DFT results

(111) surface of silicon with one H atop every top-layer Si atom, etch step H2O2(g) → OH (on its neighbour Si) + OH (on the site's own Si), with the surface's Si-Si (the named bond) parted, which frees SiF3(OH) (the first reaction of H2O2 near the Si-Si back bond of (*Si)SiF3; once the site has reacted with 2 HF), surface unit cell of 1.15 nm²
functional: rev-vdW-DF2//r2SCAN+rVV10
remark: not checked against measurements
binding energy of the reactant on the surface before reaction (negative if bound): -0.25 eV
reaction energy from the separated reactants to the product: -5.32 eV